Cu5Ga2Ni in Pbam
functional: DFT (r2SCAN)
mean Bader charge (Ni): -0.22 e
mean Bader charge (Cu): -0.07 e
mean Bader charge (Ga): 0.28 e

Sr2Pd3Zn4Al in P-4m2
functional: DFT (r2SCAN)
plasma frequency: 4.94 eV
rms Fermi velocity: 6.71 ×10⁵ m/s
resistivity times mean free path: 14.3 ×10⁻¹⁶ Ω m²
lowest plasma frequency: 4.12 eV
highest plasma frequency: 5.30 eV
resistivity times mean free path along best axis: 12.3 ×10⁻¹⁶ Ω m²

I6InLiPb2 in R3
functional: r2SCAN+rVV10
formation energy: -0.76 eV/atom

BaF6Nb in R-3m
functional: hybrid DFT (HSE06)
sizes of the largest moments within atomic spheres (Nb): 0.50 μB

BiFeLaO6Zn in Pc
functional: r2SCAN+U
mean Bader basin volume (La): 17.5 Å³
mean Bader basin volume (Bi): 16.7 Å³
mean Bader basin volume (Zn): 11.3 Å³
mean Bader basin volume (Fe): 8.4 Å³
mean Bader basin volume (O): 13.7 Å³

BrLaO2Sr in Cmcm
functional: DFT (r2SCAN)
energy above hull: 14 meV/atom
cohesive energy: 5.72 eV/atom
density: 4.92 g/cm³

Lu5In3O in I4/mcm
functional: DFT (r2SCAN)
plasma frequency: 1.63 eV
rms Fermi velocity: 3.46 ×10⁵ m/s
resistivity times mean free path: 69.7 ×10⁻¹⁶ Ω m²
lowest plasma frequency: 1.52 eV
highest plasma frequency: 1.85 eV
resistivity times mean free path along best axis: 60.9 ×10⁻¹⁶ Ω m²

AgI4MnNa in I-4
functional: r2SCAN+U+rVV10
field gradient Vzz (Na): 0.35 ×10²¹ V/m²
field gradient's asymmetry (Na): 0.00
quadrupole coupling size (Na): 0.880 MHz
highest NQR line (Na): 0.440 MHz
field gradient Vzz (Ag): 2.55 ×10²¹ V/m²
field gradient's asymmetry (Ag): 0.00